Simulation summary

HSE06+D3(BJ) predicts that a chlorine-on-selenium substitution (Cl_Se) (site 1 of 2) in 4Hb-Se₂Ta (site fraction 1/24) has an electronic density of states near the Fermi level (within about 0.4 eV) of 0.450 states/eV per atom.

TM gives MoS₂SeTeV (Pm, No. 6) an electronic density of states near the Fermi level (within about 0.4 eV) of 0.275 states/eV per atom, a spin polarization ratio near the Fermi energy of -35.65 % and a largest local magnetic moment (spin contribution) of 0.818 μ_B.

optPBE-vdW predicts that a cadmium-on-calcium substitution (Cd_Ca) (16-fold site) in Ca₃PdZn₈ (C2/m, No. 12) (site fraction 1/9) has an electronic density of states near the Fermi level (within about 0.4 eV) of 0.413 states/eV per atom.

HSEsol gives a neutral rhodium antisite on the platinum site (Rh_Pt) in BPt₂Rh₄Sc₂ (I4/mmm, No. 139) (36-atom simulation cell) an electronic density of states near the Fermi level (within about 0.4 eV) of 0.521 states/eV per atom.

OFR2 gives a molybdenum-on-iron substitution (Mo_Fe) in FePt₂Ta (P4/mmm, No. 123) (site fraction 1/8) an electronic density of states near the Fermi level (within about 0.4 eV) of 0.505 states/eV per atom, a spin polarization ratio near the Fermi energy of -34.63 %, a net magnetic moment of the simulation cell (spin only) of 9.541 μ_B and a largest local magnetic moment (spin contribution) of 1.899 μ_B.

GGA-PBEsol predicts that a neutral Ta vacancy (next to 5 Ge, 8 Ta and 2 V) in Ta9VGe6 (Amm2) (32-atom cell) has an electronic density of states near the Fermi level (within about 0.4 eV) of 0.594 states/eV per atom.

MS-PBEl predicts that AlMoN₂Ta₂ (P4/nmm, No. 129) has an electronic density of states near the Fermi level (within about 0.4 eV) of 0.301 states/eV per atom.

HSE06 gives C₈In₄P₄ScTi₁₅ (P3m1, No. 156) an electronic density of states near the Fermi level (within about 0.4 eV) of 0.370 states/eV per atom.

GAM gives a gallium-on-gold substitution (Ga_Au) (site 1 of 3) in Au₄Ca₃ (R3̄, No. 148) (site fraction 1/16) an electronic density of states near the Fermi level (within about 0.4 eV) of 0.456 states/eV per atom.

BEEF-vdW predicts that Co3Si (P63/mmc) has an electronic density of states near the Fermi level (within about 0.4 eV) of 1.402 states/eV per atom.

HSE12s predicts that Nb₂Si₆W (C222, No. 21) has an electronic density of states near the Fermi level (within about 0.4 eV) of 0.228 states/eV per atom.

HSE06 predicts that a zinc-on-magnesium substitution (Zn_Mg) in B₄Co₄MgSc (P4/mmm, No. 123) (site fraction 1/4) has an electronic density of states near the Fermi level (within about 0.4 eV) of 0.216 states/eV per atom.

TASK gives Cu₄NbPd (F4̄3m, No. 216) an electronic density of states near the Fermi level (within about 0.4 eV) of 0.487 states/eV per atom.

MVS gives Nb6WRh (I4/mmm) an electronic density of states near the Fermi level (within about 0.4 eV) of 0.732 states/eV per atom.

rMS-RPBEl predicts that HfPtRhZn (I4̄m2, No. 119) has an electronic density of states near the Fermi level (within about 0.4 eV) of 0.286 states/eV per atom.

GGA-PBEsol predicts that a neutral hafnium vacancy defect (Vac_Hf) in Hf₂RuSi₂ (P4/mbm, No. 127) (30-atom simulation cell) has an electronic density of states near the Fermi level (within about 0.4 eV) of 0.439 states/eV per atom.

r²SCAN gives Mn₂SiTa (Fm3̄m, No. 225) an electronic density of states near the Fermi level (within about 0.4 eV) of 0.624 states/eV per atom, a spin polarization ratio near the Fermi energy of -88.54 % and a largest local magnetic moment (spin contribution) of 0.656 μ_B.

rev-vdW-DF2 predicts that a neutral tantalum vacancy defect (Vac_Ta) (site 3 of 3) in C₈Ta₅Zr₃ (C2/m, No. 12) (48-atom simulation cell) has an electronic density of states near the Fermi level (within about 0.4 eV) of 0.287 states/eV per atom.

HISS gives Lu substituting for Sc (next to 4 As and 2 Se) in Sc5As2Se2 (Cmce) (1 in 20) an electronic density of states near the Fermi level (within about 0.4 eV) of 0.549 states/eV per atom.

GGA-PBEsol gives a neutral gold antisite on the scandium site (Au_Sc) in AuPdSc₂ (P4/mmm, No. 123) (32-atom simulation cell) an electronic density of states near the Fermi level (within about 0.4 eV) of 0.701 states/eV per atom.

LDA predicts that a chlorine-on-sulfur substitution (Cl_S) in S₂Sc₄Zn (P2₁/m, No. 11) (site fraction 1/8) has an electronic density of states near the Fermi level (within about 0.4 eV) of 0.718 states/eV per atom.

GGA-PBEsol gives As substituting for Sb in CsNaCd2Sb2 (P-3m1) (1 in 8) an electronic density of states near the Fermi level (within about 0.4 eV) of 0.141 states/eV per atom.

r²SCAN gives a neutral palladium antisite on the platinum site (Pd_Pt) in CuPdPt₂Sc₄ (R3̄m, No. 166) (32-atom simulation cell) an electronic density of states near the Fermi level (within about 0.4 eV) of 0.604 states/eV per atom.

r²SCAN gives a barium-on-strontium substitution (Ba_Sr) in BPd₆SiSr₂ (R3̄m, No. 166) (site fraction 1/8) an electronic density of states near the Fermi level (within about 0.4 eV) of 0.396 states/eV per atom.

HISS gives Al substituting for B in Ni2B (I4/mcm) (12.5% Al) an electronic density of states near the Fermi level (within about 0.4 eV) of 0.344 states/eV per atom.

HSE06 predicts that Li (Im3̄m, No. 229) has an electronic density of states near the Fermi level (within about 0.4 eV) of 0.393 states/eV per atom.

r²SCAN predicts that a neutral aluminum vacancy defect (Vac_Al) (site 3 of 4) in Al₄Ga₂N₅P (P3m1, No. 156) (36-atom simulation cell) has an electronic density of states near the Fermi level (within about 0.4 eV) of 0.157 states/eV per atom.

r²SCAN predicts that Ir₆RuV (P4/mmm, No. 123) has an electronic density of states near the Fermi level (within about 0.4 eV) of 0.870 states/eV per atom.

r²SCAN gives a neutral gallium vacancy defect (Vac_Ga) in GaRu₄Zr₃ (P4/mmm, No. 123) (32-atom simulation cell) an electronic density of states near the Fermi level (within about 0.4 eV) of 0.414 states/eV per atom.

rev-vdW-DF2 predicts that AuBaGe (P2₁3, No. 198) has an electronic density of states near the Fermi level (within about 0.4 eV) of 0.492 states/eV per atom.

HSE06 predicts that a neutral N interstitial in Be2Hf (P6/mmm) (36-atom cell) has an electronic density of states near the Fermi level (within about 0.4 eV) of 0.369 states/eV per atom.

GGA-PBEsol gives a vanadium-on-chromium substitution in Al₂CrCu (P4/mmm, No. 123) (site fraction 1/8) an electronic density of states near the Fermi level (within about 0.4 eV) of 0.556 states/eV per atom, a spin polarization ratio near the Fermi energy of 8.96 %, a net magnetic moment of the simulation cell (spin only) of 8.086 μ_B and a largest local magnetic moment (spin contribution) of 1.500 μ_B.